Simulation summary

When the reaction Si-CH3 + HCl → Si-Cl + CH4 of one molecule with one Si-CH3 bond in amorphous Si36N22C28H54 (SiCN:H, [H] = 39 at.%) (at one 1.87 Å bond picked for a low transition state and for a low product, with the attacked Si bonded to 2 N and 2 C, and the leaving C to 3 H and 1 Si at angles of 110°, 111° and 113° to the bond, at the transition state) is calculated with r2SCAN+rVV10 (remark: the glass is a bond-switching model; the highest of 2 saddles), the imaginary wavenumber ν̃‡ with the spectator glass atoms fixed is 495 cm⁻¹, the leaving-group distance d(Si–C_lg) at the attacked Si is 2.11 Å, the interatomic distance from the attacked Si center to the Cl of the reacting molecule is 3.53 Å, the separation between the incoming molecule's Cl and the transferred H is 1.76 Å and the interatomic distance between the departing C and the migrating H is 1.26 Å.
We ran r2SCAN+rVV10 on polar orthorhombic (Pca21) HfO2 with Ba on 3.12% of the cation sites and compensating vacancies on 1.56% of the O sites (clamped to the polar phase's (111) plane at -3% biaxial strain, in its own lowest orientation, one quasi-random Hf31BaO63 cell) and found that its average Bader charge of Ba is 1.51 e, its average Bader charge of Hf is 2.71 e and its average Bader charge of O is -1.36 e.
We ran binary-encounter-Bethe (BEB) theory on Hartree-Fock orbitals with an ωB97M-V threshold on gaseous BFI2 (name: fluorodiiodoborane) (remark: not checked against measurements) and found that its σ_ion (total, electron impact, 70 eV) is 12.1 Å², its σ_ion (total, electron impact, 100 eV) is 11.3 Å², its σ_ion (total, electron impact, 200 eV) is 8.54 Å², its σ_ion (total, electron impact, 500 eV) is 4.86 Å² and its σ_ion (total, electron impact, 1000 eV) is 2.92 Å².
We ran HSE06 on interstitial H near the interface of amorphous Al2O3 on amorphous SiO2 (0.3 Å into the amorphous SiO2 from interface 2, bonded to 1 O at charge +1, bonded to 1 Al at charge -1) (remark: one site in one model; a metastable level; the H stays a proton, with its electrons on the stack's own atoms; this method missed its lab check) and found that its 0/-1 CTL referenced to the VBM of amorphous SiO2 is 3.08 eV and its CTL (0/-1) depth below the a-SiO2 CBM is 4.39 eV.